LaPd4Se2 [P42/mnm, No. 136], S substituting for Se, 1 in every 8 substituted by HSE06 -> D(E) averaged from about 0.4 eV below to about 0.4 eV above EF 0.356 states/eV per atom
Ag2ZnSiO4 [I-4, No. 82] by r2SCAN -> calculated electronic band gap 0.85 eV
Pt6PdSn [P4/mmm], neutral Pd vacancy, 32-atom cell by rev-vdW-DF2 -> D(E) averaged from about 0.4 eV below to about 0.4 eV above EF 1.007 states/eV per atom
Sc5Si2Te2, (001) film, ca. 11 Å thick, in the ordered crystal's own setting, outermost Sc sites occupied by Ga by HSE06 -> electron work function 4.05 eV
In4SbTe3 [I4/mmm] by r2SCAN -> a-axis lattice constant 6.198 Å, unit-cell parameter c 12.32 Å
Fr2Ga3 [Fmmm, No. 69], In substituting for Ga (5-fold site), 1 in every 18 substituted by HSE06 -> calculated energy of the lowest unoccupied state relative to the highest occupied state 0.145 eV
NbWV2S8 [Pmm2], neutral Nb interstitial, 24-atom cell by OFR2 -> D(E) averaged from about 0.4 eV below to about 0.4 eV above EF 0.318 states/eV per atom, net spin magnetization integrated over the cell 0.017 μB, largest on-site spin moment 0.020 μB
In5SnSb3Te [P1, No. 1], Ge substituting for In (site 5 of 5), 1 in every 15 substituted by r²SCAN+D3(BJ) -> calculated energy of the lowest unoccupied state relative to the highest occupied state 0.000 eV
HfWSi2C4(11-20) slab [P3m1, No. 156], thickness t = 6.4 Å by r2SCAN -> surface energy 1.65 J m⁻²
FrRhF6 [R-3], O substituting for F, 1 in 18 by r2SCAN -> substitution energy E_sub 2.09 eV
rorisite (CaFCl) [P4/nmm, No. 129], Se substituting for Cl, biaxial ε∥ = +1.2% on (001), doping level 1/8 by AM05 -> net spin magnetization integrated over the cell 0.999 μB, largest on-site spin moment 0.472 μB
Nb3W3PtAl [R3, No. 146] by vdW-DF -> D(E) averaged from about 0.4 eV below to about 0.4 eV above EF 1.030 states/eV per atom
Ca2IrGaO6 [C2/m, No. 12], Ge substituting for Ga, 1 in every 4 substituted by r²SCAN+rVV10 -> substitution energy E_sub 0.21 eV
Cs2CdTe2 [Ibam, No. 72] by MACE-MPA-0+D3(BJ) (machine-learned potential) -> mean atomic volume 44.6 Å³/atom
PdAu3In2 [C2/m, No. 12] by PBEsol -> a-axis lattice constant 13.05 Å, unit-cell edge length b 3.764 Å, unit-cell parameter c 9.639 Å, D_calc 14.12 g/cm^3, mean nearest-neighbour distance 2.794 Å, ∠(a, c) of the conventional cell 112.9 °
ordered ZnSe0.2Te0.8 [Cm, No. 8], neutral Te vacancy defect (site 2 of 4), simulation box of 30 atoms by GW (G₀W₀@r²SCAN) -> calculated largest eigenvalue gap in the neighborhood of the Fermi level 2.093 eV, calculated energy of the lowest unoccupied state relative to the highest occupied state 2.093 eV
tantalum pentoxide (Ta2O5) [Cmmm, No. 65], Na substituting for Ta, 1 in every 8 substituted by SevenNet-l3i5 (machine-learned potential) -> substitution energy E_sub 11.67 eV
Nb2Ru3 [I4/mmm] by MACE-MPA-0 (machine-learned potential) -> mean atomic volume 15.9 Å³/atom
LiIn2BiSeS [Imm2, No. 44] by r2SCAN -> D_calc 5.371 g/cm^3, mean nearest-neighbour distance 2.599 Å, average nearest-neighbor distance around Se (CN = 4) 2.611 Å, average nearest-neighbor distance around S (CN = 4) 2.524 Å
TiVMoCo(110) slab [P4mm, No. 99], thickness t = 8.5 Å by HSE06 (remark: doubtful: it includes the strain energy of another functional's geometry) -> surface energy 2.53 J m⁻²
ScRu4Sn6 [I-42m, No. 121] by PET-OMAD-S (machine-learned potential) -> single-crystal elastic constant C44 65.00 GPa, ν (Hill average) 0.300, isotropic aggregate VP 4.966 km s⁻¹, S-wave velocity of the polycrystalline material 2.656 km s⁻¹, Debye temperature from elastic wave velocities 323.7 K
MgSbSe2I [C2/m], (010) surface, 4.0 Å film by HISS+SOC -> calculated Eg (direct) 3.043 eV
Mn3Al3SiGe2 [Fmm2] by SevenNet-0 (machine-learned potential) -> bulk elastic modulus 147 GPa
Ca2Co4Ga5Ge [Cm], close pair by r2SCAN -> D(E) averaged from about 0.4 eV below to about 0.4 eV above EF 0.598 states/eV per atom, E_int of the pair (< 0 for attraction) -0.098 eV
Pd8Au2Te [C2/m, No. 12] by PET-MAD-S 1.6 (machine-learned potential) -> lowest Γ-point phonon frequency excluding acoustic modes (imaginary reported as negative) 65.51 cm-1
IrAlO4 [P21/c] by r2SCAN -> E_f -1.88 eV/atom
BaCu3S3 [Pm-3n, No. 223] by PBEsol -> D(E) averaged from about 0.4 eV below to about 0.4 eV above EF 0.312 states/eV per atom
TaWN2(110) slab [Cmc21, No. 36], thickness t = 12.2 Å by HSE06 (remark: doubtful: it includes the strain energy of another functional's geometry) -> surface energy 2.27 J m⁻²
Fe2Co2Al7 [C2/m], (010) surface, 7.4 Å film by r2SCAN -> net magnetization 0.57 μB per atom
HfAgZn14 [Amm2, No. 38], neutral Zn vacancy defect (next to 1 Ag, 1 Hf and 12 Zn), 32-atom simulation cell, with respect to the elemental phases by PBEsol -> defect formation energy 0.81 eV
IrPt2B2 [C2/m, No. 12] by SCAN+rVV10 -> D(E) averaged from about 0.2 eV below to about 0.2 eV above EF 0.279 states/eV per atom
Ir4Pt2AlCo5 [I4/mmm, No. 139] by PBEsol+DMFT -> largest long-lived d-shell local moment in the paramagnetic state 0.736 μB, max. instantaneous d moment 1.625 μB, ratio of the quasiparticle effective mass to the band mass 1.734